DFT results

HSE06+D3 predicts that Bi4STe4Se (space group Cm, no. 8) has a mixing energy relative to Bi4STe5 and Bi4SSe5 in the Cm structure of -5.994 meV atom⁻¹.